Simulation summary

Compound, System, Method, Remark, Result
layered hexagonal (held flat) AlN with B on 4.17% of the cation sites and La on 4.17% of the cation sites, "stress-free, one quasi-random Al44B2La2N48 cell", r²SCAN+rVV10, -, effective coordination number of Al 4.4; mean bond length of Al 1.941 Å; effective coordination number of B 2.5; mean bond length of B 1.488 Å; effective coordination number of La 4.8; mean bond length of La 2.297 Å
solution-phase equilibrium [Hg(CH₃N₅)(OH)(H₂O)₂]⁺ ⇄ [Hg(CH₂N₅)(OH)(H₂O)] + H⁺ + H₂O (solvent: water), "ligand, in any protonation state: 5-aminotetrazolate", LC-ωPBE-D3(BJ)/SMD//B3LYP-D4 with no outer waters and a literature proton hydration energy, the same calculation in ωB97M-V/SMD missed its lab check; the method's mean absolute error on like measurements is 4.1 log units, pKa at 25 °C 2.1
α-quartz SiO2(10-10) with 7.6 vicinal silanols per nm², "those unreacted O-H bonds that were held in place (4 per cell) around the step O-H* + HfCl4 → O-HfCl3* + HCl, 1.3 nm² cell", finite-field PBEsol, not checked against measurements; the product may have lower forms; each bond is taken as a local mode, "summed infrared intensity of their stretches (after the step, field normal to the surface) 13 km/mol"
the first transition state in the aqueous cleavage of the Zr-O bond of Zr(OH)3-OZr(OH)3 (a cluster model of ZrO2) by HF2⁻ with NH4⁺, "3 further explicit waters, etchant at 1 mol/L, its parts already together, a path on which the metal first binds the new group; at this point: Zr-F forms", ωB97M-V/SMD//B3LYP-D4, -, Zr-O Wiberg bond order (bond to the leaving group) 1.13
amorphous In2O3, "In atom (neighbours O at 2.00, 2.05, 2.07 and 2.19 Å; nearest metal In at 3.13 Å; 2.56 Å from the defect) at an O vacancy (charge +2; the missing O was bonded to 4 In; nearest metals In at 2.2 Å, In at 2.6 Å, In at 2.7 Å, In at 2.8 Å and In at 3.6 Å)", HSE06 ΔSCF on r²SCAN geometries, "not checked against measurements; a learned potential made the glass; includes a lasting rearrangement of the glass; without the cell's charged background, about 0.2 eV higher per unit of positive charge", core-level In 3d binding-energy shift (relative to its element's mean in the defect-free film) 0.37 eV
reaction Rh(Me-amd)(CO)2* + O* → Rh(CH3NC(CH3)NCH2)(CO)2* + OH* on Rh(111) precovered with 10.2 O per nm², "1.57 nm² cell, Me-amd: N,N'-dimethylacetamidinate", optB88-vdW//rev-vdW-DF2, "the same calculation in rev-vdW-DF2 missed its lab check on clean surfaces' barriers; the barrier may be too high, as the path starts above the reactants' lowest state; the clean surface's cell may differ in width; it binds differently on the clean surface", "energy of the transition state less that on the clean surface, both relative to the gas 2.42 eV"
m-ZrO₂, "substitutional vanadium on the zirconium site, energetically preferred configuration in each charge state", DD-r²SCAN, not checked against measurements, "relaxation volume (charge -1, Fermi level at the valence band top) -2.6 Å³; relaxation volume (charge -1, Fermi level at the conduction band bottom) -2.9 Å³"
an N dangling bond (backed by three Ga) with Se in place of the N near the interface of Si3N4 on the polar faces of GaN, "1.0 Å into the GaN from interface 2, the N face, (000-1), of GaN against Si3N4", HSE06, one site in one model, "net spin moment (charge state +2) 0.00 μB; length of the Se atom's shortest bond, to N (charge state +2) 1.898 Å; intrinsic atomic orbital (IAO) charge of the Se atom (charge state +2) 0.36 e"
amorphous ZnSnO3, "reaction Zn-O + NH3 → Zn-NH2 + H-O of one molecule with one Zn-O bond, at one 2.01 Å bond picked for a low transition state, with the attacked Zn bonded to 4 O, and the leaving O to 2 Sn and 1 Zn at angles of 98° and 132° to the bond", rev-vdW-DF2 on r²SCAN+rVV10 geometries, not checked against measurements; a learned potential made the glass; other bonds change too; the search is unsure in glasses with a metal; the energy may include a settling of the glass, energy of the molecule beside the bond before it reacts (relative to the free gas and the empty glass) 0.56 eV
"Ni(CH₂CHCH₂)₂/NiSi(010) (Ni/Si-terminated, axis convention b < a < c)", -, rev-vdW-DF2, "some starts fell apart, so it may be short-lived", shortest bond from adsorbate Ni to surface Si 2.16 Å; shortest bond from adsorbate Ni to surface Ni 2.44 Å; shortest bond from adsorbate C to surface Si 1.94 Å; longest Ni-C bond length within the adsorbate 2.08 Å; longest C-C bond length within the adsorbate 1.54 Å
amorphous In-Ga-Zn-O (In:Ga:Zn = 1:3:6), "Ga atom (bonded to 4 O; 3.56 Å from the defect) at interstitial H (charge -1; as H on metal; nearest metals Zn at 1.7 Å, Zn at 1.7 Å, Zn at 3.1 Å, Zn at 3.1 Å and Zn at 3.3 Å)", r²SCAN, "not checked against measurements; a learned potential made the glass; usually not the lowest form at this charge; without the cell's charged background, about 0.2 eV higher per unit of positive charge; with the core hole its sign may differ", initial-state Ga 1s binding-energy shift (relative to its element's mean in the defect-free film) -0.21 eV; initial-state Ga 1s binding-energy shift (relative to the same atom without the defect) -0.04 eV
fluorinated hexagonal wurtzite (P6_3mc) ZnO(101̄0) with 11.9 F/nm², "ligand transfer F* + CF3COOH → CF3COO* + HF, which hands CF3COO to a top Zn atom (originally bonded to 4 F and 1 O), surface unit cell of 1.34 nm²", rev-vdW-DF2//r²SCAN+rVV10, "r2SCAN+rVV10 missed its lab check on barriers; a lower path may exist; the barrier may be largely the molecule's release from another site; the saddle may be that of another motion; the surface is metastable, as it has a lower form", activation barrier (from the adsorbed state) 0.61 eV; transition-state energy (relative to the separated reactants) -0.19 eV; reverse barrier (from the adsorbed products) 0.31 eV
amorphous In-Ga-Zn-O (In:Ga:Zn = 2:1:1), "In atom (bonded to 4 O; 3.46 Å from the defect) at an O vacancy (charge 0; the missing O was bonded to 3 In and 1 Zn; nearest metals Zn at 1.5 Å, In at 2.1 Å, In at 2.1 Å, In at 2.6 Å and In at 3.5 Å)", r²SCAN, not checked against measurements; a learned potential made the glass; it may ionize in a larger cell; with the core hole its sign may differ, initial-state In 1s binding-energy shift (relative to its element's mean in the defect-free film) 0.48 eV; initial-state In 1s binding-energy shift (relative to the same atom without the defect) 0.02 eV
h-BN, "carbon–magnesium defect pair (CN–MgB), at the measured lattice, charge 0, atom: Mg with 3 N at 1.94 to 2.14 Å and 1 C at 2.11 Å, part of the defect", HSE06 ΔSCF on r²SCAN geometries, "such values missed their lab check, which had only other elements; the frozen core may make Mg's shifts 10 to 20% too large", core-level Mg 2p binding-energy shift (relative to Mg on B's site at charge -1) 2.39 eV
rutile SnO₂, "substitutional ruthenium on the tin site (RuSn), net spin moment: 3 μB for charge +1, 2 μB for charge 0", DD-r²SCAN, -, transition level above valence band (+1/0) 1.89 eV; transition level below conduction band (+1/0) 2.10 eV
amorphous In-Ga-Zn-O (In:Ga:Zn = 1:1:4), "Ga atom (neighbours O at 1.89, 1.90, 1.94, 1.98 and 2.08 Å; nearest metal Zn at 3.20 Å; 2.57 Å from the defect) at interstitial H (charge +1; as a hydroxyl; nearest metals Zn at 2.3 Å, Ga at 2.4 Å, Zn at 2.5 Å, Ga at 2.6 Å and Zn at 3.1 Å)", r²SCAN, "not checked against measurements; a learned potential made the glass; includes a lasting rearrangement of the glass; without the cell's charged background, about 0.2 eV higher per unit of positive charge; with the core hole its sign may differ", initial-state Ga 1s binding-energy shift (relative to its element's mean in the defect-free film) 0.51 eV; initial-state Ga 1s binding-energy shift (relative to the same atom without the defect) 0.25 eV